First-principles data

At the r2SCAN+rVV10 level, Al$_2$ZnGeSb$_4$ in No. 121 shows an enthalpy of formation of -0.12 eV per atom.

At the perturbation theory (r2SCAN) level, PtPbSe$_3$ in No. 62 (temperature: 600, bands: hse06, carriers: electrons, doping: 19) shows an ε$_∞$ (AMSET input) of 18.9.